{"compound": "Sn(NMe2)4 adsorbed on Si(100)-(2×1), with one Cl on each dimer atom", "system": "not dissociated, surface concentration 0.85E14 cm-2", "method": "r²SCAN+rVV10", "remark": "not checked against measurements; the gap nearly closes, so it's sensitive to the cell and method; at best metastable, as a reacted form is lower in r2SCAN+rVV10", "adsorption energy (negative if bound) [eV]": -0.58}
{"compound": "SiCl4 adsorbed on hydroxylated β-Ga2O3(010) with 5.8 terminal OH and 5.8 bridging OH per nm²", "system": "not dissociated, surface concentration 0.73E14 cm-2", "method": "HSE06-D3//r²SCAN+rVV10", "remark": "not checked against measurements; at best metastable, as a reacted form is lower in r2SCAN+rVV10; a bond of the surface opens", "adsorption energy (negative if bound) [eV]": -1.32}
{"compound": "SiF4 on CH3-passivated amorphous SiO2 with 4.1 Si-bound CH3 groups per square nanometre", "system": "not dissociated, surface concentration 0.69E14 cm-2", "method": "RPBE-D3//r²SCAN+rVV10", "remark": "not checked against measurements; one small patch, and a learned potential made the glass", "adsorption energy (negative if bound) [eV]": -0.32}
{"compound": "C2H4 adsorbate on Mo3Si(110), Si-terminated", "method": "RPBE//rev-vdW-DF2", "remark": "the same calculation in rev-vdW-DF2 missed its lab check", "adsorption energy (negative if bound) [eV]": -0.15, "formation energy (against CH4(g) and H2(g)) [eV]": 2.28}
{"compound": "AlMe2Cl adsorbed on bare θ-TaN(0001), ending in Ta", "system": "not dissociated, surface concentration 1.12E14 cm-2", "method": "RPA@PBEsol//r²SCAN+rVV10", "remark": "not checked against measurements; counts from the monomer, though the vapour can be largely dimers; the surface is metastable, as it has a lower form; at best metastable, as a reacted form is lower in r2SCAN+rVV10", "adsorption energy (negative if bound) [eV]": -2.00}
{"compound": "CH3 adsorbed on Al/Ni-terminated NiAl(110) precovered with 2.4 (Cp) per nm²", "system": "1.64 nm² cell", "method": "optB88-vdW//rev-vdW-DF2", "remark": "the same calculation in rev-vdW-DF2 missed its lab check on clean surfaces; the search may have missed a lower arrangement of the layer", "adsorption energy (negative if bound) [eV]": -1.54}
{"compound": "HI adsorbate on a substrate-free MoS2 monolayer", "system": "not dissociated, surface concentration 0.72E14 cm-2", "method": "HSE06-D3//r²SCAN+rVV10", "remark": "not checked against measurements", "adsorption energy (negative if bound) [eV]": -0.35}
{"compound": "SiH3CH2CHCH2 adsorbed on Si-terminated MnP-type RhSi(011) (axes b < a < c)", "method": "optB88-vdW//rev-vdW-DF2", "remark": "the same calculation in rev-vdW-DF2 missed its lab check", "adsorption energy (negative if bound) [eV]": -1.11, "formation energy (against CH4(g), SiH4(g) and H2(g)) [eV]": 1.89}